First-principles data

pristine Cu(111), reaction HfCp(NMe2)3 → Hf(C5H5)(NMe2)2* + NMe2* (HfCp(NMe2)3 = (cyclopentadienyl)tris(dimethylamido)hafnium) at a full inhibitor layer of octylphosphonic acid (bound by OctPO3H2 → PC8H18O3* + ½ H2; 5.4 per nm²), less one molecule per cell,, surface cell area 1.48 nm²
functional: optB88-vdW//r2SCAN+rVV10
remark: not checked against measurements; a surface atom is drawn up, over an unknown barrier; from a constrained structure, not a true saddle; the inhibitors move aside, over an unknown barrier; the reference layer relaxed to a lower form
energy of the transition state with respect to the separated reactants: 3.70 eV
surface reaction barrier starting from the adsorbed state: 4.52 eV
change in transition-state energy on inhibition, inhibited minus uninhibited, most favourable site on each surface: 4.10 eV

amorphous HfO2 with 6.7 OH per nm², reaction Hf(NMe2)4 → HfC8H24N4(H)* (in which the surface's O-H bond parts, with what it took from the surface in brackets; Hf(NMe2)4 = tetrakis(dimethylamido)hafnium) at a full inhibitor layer of 1,2-ethanedithiol (bound by ethanedithiol + OH* → C2H5S2* + H2O; 3.3 per nm²), less one molecule per cell,, 1.19 nm² cell
functional: HSE06-D3(BJ)//r2SCAN+rVV10
remark: not checked against measurements; from a constrained structure, not a true saddle; one patch of a glass that a learned potential made
energy of the transition state with respect to the separated reactants: -1.33 eV